First-principles data

1. intermetallic WRhNi2 [No. 123]: r²SCAN formation energy per atom 0.01 eV per atom